DFT results

Calculations on an In atom (bonded to 5 O; 3.64 Å from the defect) at an O vacancy (charge 0; the missing O was bonded to 1 In, 1 Ga and 1 Zn; nearest metals Ga at 1.6 Å, In at 1.8 Å, Zn at 1.9 Å, Zn at 3.1 Å and Zn at 3.1 Å) in amorphous InGaZnO4 of low density (5.53 g/cm³) with LAK on r2SCAN geometries (remark: such values missed their lab check, which had only other elements; a learned potential made the glass; includes a lasting rearrangement of the glass) yield a ¹¹⁵In NQCC (C_Q) of 182 MHz.
Calculations on an In atom (bonded to 6 O; to 5 O without the defect; 2.99 Å from the defect) at interstitial H (charge -1; as H on metal; nearest metals In at 1.8 Å, In at 2.0 Å, In at 2.9 Å, In at 3.0 Å and Ga at 3.0 Å) in amorphous phase of In-Ga-Zn-O with 4:1:1 cation stoichiometry with HSE06 on r2SCAN geometries (remark: such values missed their lab check, which had only other elements; a learned potential made the glass; usually not the lowest form at this charge) yield a ¹¹⁵In NQCC (C_Q) of 258 MHz.
Calculations on an In atom (bonded to 6 O; 3.81 Å from the defect) at interstitial H (charge -1; as H on metal; nearest metals In at 2.0 Å, In at 2.0 Å, Zn at 2.4 Å, Zn at 2.8 Å and In at 3.6 Å) in amorphous phase of In-Ga-Zn-O with 5:1:3 cation stoichiometry with HSE06 on r2SCAN geometries (remark: such values missed their lab check, which had only other elements; a learned potential made the glass; usually not the lowest form at this charge) yield a ¹¹⁵In NQCC (C_Q) of -140 MHz.
Calculations on an In atom (bonded to 5 O at 2.09 to 2.23 Å) in amorphous phase of In-Ga-Zn-O with 3:1:2 cation stoichiometry (non-defective cell, melt-quench realization 1) with r²SCAN (remark: such values missed their lab check, which had only other elements; a learned potential made the glass) yield a ¹¹⁵In NQCC (C_Q) of 272 MHz and a ηQ of 0.22.